the reaction CCHCHCHCC* → CCHCHCHC* + C* on Rh(100) was studied in r²SCAN+rVV10//rev-vdW-DF2 (remark: the same calculation in rev-vdW-DF2 missed its lab check), where its transition-state energy relative to the adsorbed reactant equals 1.14 eV.
Within rev-vdW-DF2, the reaction Mo(CH2CHCH2)Cp(CO)2* → Mo(CH2CHCH)Cp(CO)2* + H* on Mo(110) precovered with 4.6 NH per nm² (A = 1.75 nm²) (remark: this method missed its lab check on clean surfaces' barriers; the barrier may be too high, as the path starts above the reactants' lowest state) is found to have a transition-state energy relative to the adsorbed reactant of 1.16 eV, an energy of the activated complex relative to the reactant in the gas phase of -3.61 eV and an ETS(covered) − ETS(clean), both relative to the gas phase of 0.77 eV.
the reaction HCOOH* → HCOO* + H* on Ru(0001) precovered with 11.8 F per nm² (1.02 nm² cell) was studied in r²SCAN+rVV10//rev-vdW-DF2 (remark: the same calculation in rev-vdW-DF2 missed its lab check on clean surfaces' barriers), where its transition-state energy relative to the adsorbed reactant equals 1.72 eV, its reverse activation energy relative to the separately adsorbed products equals 0.77 eV, its energy of the activated complex relative to the reactant in the gas phase equals 0.24 eV and its ETS(covered) − ETS(clean), both relative to the gas phase equals 0.94 eV.
the elementary step SiClF* → SiF* + Cl* at the Co/Si-terminated (110) surface of CoSi2 was studied in optB88-vdW//rev-vdW-DF2 (remark: the same calculation in rev-vdW-DF2 missed its lab check), where its transition-state energy relative to the adsorbed reactant equals 0.48 eV.
RuH(PF3)4(a) → RuH(PF3)3(a) + PF3(a), RuAl(110), Al/Ru termination was studied in rev-vdW-DF2 (remark: this method missed its lab check; a lower path, on which other bonds change too, may exist), where its transition-state energy relative to the adsorbed reactant equals 0.37 eV.
Within optB88-vdW//rev-vdW-DF2, CH3CH2CH3* → CH3CH2CH2* + H* on D0₂₃-ZrAl3(110), Al-terminated (remark: the same calculation in rev-vdW-DF2 missed its lab check) is found to have a transition-state energy relative to the adsorbed reactant of 1.41 eV and an energy of the activated complex relative to the reactant in the gas phase of 1.06 eV.
Within optB88-vdW//rev-vdW-DF2, chlorine loss from adsorbed SiH2Cl2 (SiH2Cl2* → SiH2Cl* + Cl*) on the Si-terminated C54-TiSi2(111) slab carrying 1.7 preadsorbed C6H6/nm² (A = 1.82 nm²) (remark: the same calculation in rev-vdW-DF2 missed its lab check on clean surfaces' barriers; it may split as it lands; the saddle has no imaginary mode on a rigid slab) is found to have a transition-state energy relative to the adsorbed reactant of 0.11 eV.
CH3OH* dissociation to CH3O* + H* on CO/Ir(211) with 9.1 CO species/nm² (A = 1.09 nm²) was studied in optB88-vdW//rev-vdW-DF2 (remark: the same calculation in rev-vdW-DF2 missed its lab check on clean surfaces' barriers), where its transition-state energy relative to the adsorbed reactant equals 0.83 eV, its reverse activation energy relative to the separately adsorbed products equals 0.37 eV and its ETS(covered) − ETS(clean), both relative to the gas phase equals 0.52 eV.
Within RPBE//rev-vdW-DF2, the bond scission step NH3* → NH2* + H* on the Al/Co-terminated (110) facet of CoAl at an initial coverage of 3.3 I* per nm² (A = 0.91 nm²) is found to have a transition-state energy relative to the adsorbed reactant of 1.04 eV, a reverse activation energy relative to the separately adsorbed products of 1.37 eV and an ETS(covered) − ETS(clean), both relative to the gas phase of -0.08 eV.
the reaction Ni(CH2CHCH2)(Cp)* → Ni(cyclo[CCHCHCHCH])(CH2CHCH2)* + H* on Ni/Si-terminated NiSi(111) precovered with 4.3 I per nm² (A = 1.16 nm²) was studied in RPBE//rev-vdW-DF2 (remark: the layer rearranges into a higher form than its reference, and a lower one may exist; the barrier may be too high, as the path starts above the reactants' lowest state; the reactant is unbound in this method, so this means little), where its transition-state energy relative to the adsorbed reactant equals 1.07 eV.
Within optB88-vdW//rev-vdW-DF2, the reaction Hf(N(CH3)2)3* → Hf(N(CH3)2)2* + N(CH3)2* on Si-terminated HfSi(210) (axes b < c < a) (remark: the same calculation in rev-vdW-DF2 missed its lab check; the saddle has no imaginary mode on a rigid slab) is found to have a transition-state energy relative to the adsorbed reactant of 1.34 eV.
the reaction Al(N(CH3)2)3* → Al(N(CH3)2)2* + N(CH3)2* on Al/Ni-terminated NiAl(110) precovered with 2.4 Me-amd per nm² (1.64 nm² cell, Me-amd: N,N'-dimethylacetamidinate) was studied in rev-vdW-DF2 (remark: this method missed its lab check on clean surfaces' barriers; the saddle has no imaginary mode on a rigid slab), where its transition-state energy relative to the adsorbed reactant equals 0.95 eV and its ETS(covered) − ETS(clean), both relative to the gas phase equals 1.42 eV.
the reaction W(CH3)6* → W(CH3)5* + CH3* on Si-terminated tetragonal WSi2(112) precovered with 4.8 CH3 per nm² (1.24 nm² cell) was studied in rev-vdW-DF2 (remark: this method missed its lab check on clean surfaces' barriers; the layer rearranges into a higher form than its reference, and a lower one may exist), where its transition-state energy relative to the adsorbed reactant equals 1.13 eV, its energy of the activated complex relative to the reactant in the gas phase equals 0.78 eV and its ETS(covered) − ETS(clean), both relative to the gas phase equals 1.26 eV.
Within optB88-vdW//rev-vdW-DF2, the reaction Hf(CH3O)(MeCp)2(CH3)(NH)* → Hf(CH3O)(MeCp)2(NH)* + CH3* on Hf/N-terminated HfN(100) (remark: the same calculation in rev-vdW-DF2 missed its lab check) is found to have a transition-state energy relative to the adsorbed reactant of 0.40 eV.
the reaction Al(CH3CH(CH2)CH3)Cl* → AlCl* + CH3CH(CH2)CH3* on Al/Cu-terminated η2-CuAl(001) (axes b < c < a) was studied in rev-vdW-DF2 (remark: this method missed its lab check; the saddle has no imaginary mode on a rigid slab), where its transition-state energy relative to the adsorbed reactant equals 0.61 eV.
Within RPBE//rev-vdW-DF2, AlH(CH3)2* → Al(CH3)2* + H* over Al-terminated Al3Ti(110) in the presence of 3.6 N(CH3)2 per nm² (A = 1.4 nm²) (remark: the layer rearranges into a higher form than its reference, and a lower one may exist; an adsorbed state may be short-lived; it may split as it lands; only an estimate, as no saddle converged) is found to have a transition-state energy relative to the adsorbed reactant of 0.03 eV.
the elementary step CH3O* + * → HCHO* + H* on Mo5Si3(110) with Si termination was studied in rev-vdW-DF2 (remark: this method missed its lab check), where its transition-state energy relative to the adsorbed reactant equals 1.48 eV.
the reaction MoBr* → Mo* + Br* on Mo/Si-terminated tetragonal MoSi2(110) was studied in RPBE//rev-vdW-DF2 (remark: the saddle has no imaginary mode on a rigid slab), where its transition-state energy relative to the adsorbed reactant equals 1.00 eV.
Within optB88-vdW//rev-vdW-DF2, SiCl4* → SiCl3* + Cl* over Si-terminated TaSi2(10-12) in the presence of 6.5 CH3 per nm² (A = 1.53 nm²) (remark: the same calculation in rev-vdW-DF2 missed its lab check on clean surfaces' barriers; the surface itself rearranges; the barrier may be too low, as DFT didn't follow the whole path) is found to have a transition-state energy relative to the adsorbed reactant of 0.68 eV and an energy of the activated complex relative to the reactant in the gas phase of 0.18 eV.
Si3H8* → SiH3SiH2SiH2* + H* over Si-terminated Mo3Si(110) in the presence of 3.7 N(CH3)2 per nm² (A = 1.35 nm²) was studied in rev-vdW-DF2 (remark: this method missed its lab check on clean surfaces' barriers; the layer rearranges into a higher form than its reference, and a lower one may exist; an adsorbate has partly split; the search may have missed a lower arrangement of the layer), where its transition-state energy relative to the adsorbed reactant equals 0.27 eV.
the reaction CH2N(CH)CH2* → CH2NCH2* + CH* on Pt(111) was studied in r²SCAN+rVV10//rev-vdW-DF2 (remark: the same calculation in rev-vdW-DF2 missed its lab check), where its transition-state energy relative to the adsorbed reactant equals 0.74 eV.
Within RPBE//rev-vdW-DF2, the reaction AlH(Cp)* → AlH* + (Cp)* on Al/Cu-terminated θ-CuAl2(101) (remark: DFT didn't follow the whole path) is found to have a transition-state energy relative to the adsorbed reactant of 1.00 eV.
the reaction Al(CH3CH(CH2)CH3)(acac)* → Al(acac)* + CH3CH(CH2)CH3* on Al-terminated Ni2Al3(10-11) (acac: acetylacetonate) was studied in rev-vdW-DF2 (remark: this method missed its lab check), where its transition-state energy relative to the adsorbed reactant equals 1.14 eV.
Within rev-vdW-DF2, the reaction SiHCl3* → SiCl3* + H* on Ni-terminated δ-Ni2Si(100) (axes b < a < c) precovered with 5.7 CO per nm² (A = 1.05 nm²) (remark: this method missed its lab check on clean surfaces' barriers; the layer rearranges into a higher form than its reference, and a lower one may exist; it may split as it lands) is found to have a transition-state energy relative to the adsorbed reactant of 0.15 eV.